Computed values

C11H12N4O8Zn2 [P-1] by r²SCAN+rVV10 -> N 2p electron count per atom (filled states) 3.5, centre of gravity of the occupied N 2p states with respect to the top of the valence band -5.24 eV, H 1s electron count per atom (filled states) 0.6, centre of gravity of the occupied H 1s states with respect to the top of the valence band -6.08 eV
Fe1 Ni2 O6 Pd1 [R3] by r²SCAN+U -> Ni 3d electron count per atom (filled states) 8.1, centroid of the occupied Ni 3d PDOS (EF = 0) -3.05 eV, Fe 3d electron count per atom (filled states) 5.7, centroid of the occupied Fe 3d PDOS (EF = 0) -5.74 eV, Pd 4d electron count per atom (filled states) 7.9, centroid of the occupied Pd 4d PDOS (EF = 0) -4.08 eV
In1 S3 Sc1 [P21/m] by r²SCAN+rVV10 -> Sc 3d electron count per atom (filled states) 1.6, In 5s electron count per atom (filled states) 0.9, centre of gravity of the occupied In 5s states with respect to the top of the valence band -6.36 eV, In 5p electron count per atom (filled states) 1.5, S 3p electron count per atom (filled states) 4.7, centre of gravity of the occupied S 3p states with respect to the top of the valence band -2.04 eV
Bi3WO7 [C2] by r²SCAN+U -> Bi 6s electron count per atom (filled states) 1.8, centre of gravity of the occupied Bi 6s states with respect to the top of the valence band -9.50 eV, Bi 6p electron count per atom (filled states) 1.3, centre of gravity of the occupied Bi 6p states with respect to the top of the valence band -5.06 eV, W 5d electron count per atom (filled states) 3.3, centre of gravity of the occupied W 5d states with respect to the top of the valence band -4.99 eV
Co1 Cr1 Ge1 [Pnma] by r²SCAN -> Cr 3d electron count per atom (filled states) 5.0, centre of gravity of the occupied Cr 3d states with respect to the top of the valence band -2.22 eV, Co 3d electron count per atom (filled states) 8.0, centre of gravity of the occupied Co 3d states with respect to the top of the valence band -2.02 eV, Ge 4s electron count per atom (filled states) 1.4, centre of gravity of the occupied Ge 4s states with respect to the top of the valence band -9.73 eV
In3 Ir1 La3 Si2 [P-62m] by r²SCAN -> In 5s electron count per atom (filled states) 1.1, centroid of the occupied In 5s PDOS (EF = 0) -6.11 eV, In 5p electron count per atom (filled states) 2.0, centroid of the occupied In 5p PDOS (EF = 0) -3.14 eV, Si 3p electron count per atom (filled states) 2.9, centroid of the occupied Si 3p PDOS (EF = 0) -2.36 eV
B1 Ta4 Te5 [C2/m] by r²SCAN -> Te 5p electron count per atom (filled states) 4.3, centroid of the occupied Te 5p PDOS (EF = 0) -3.29 eV
C12H9Cl5FeN3P3 [P21/m] by r²SCAN+rVV10 -> N 2p electron count per atom (filled states) 4.2, centre of gravity of the occupied N 2p states with respect to the top of the valence band -4.41 eV, H 1s electron count per atom (filled states) 0.7, centre of gravity of the occupied H 1s states with respect to the top of the valence band -6.86 eV, Cl 3p electron count per atom (filled states) 5.2, centre of gravity of the occupied Cl 3p states with respect to the top of the valence band -4.48 eV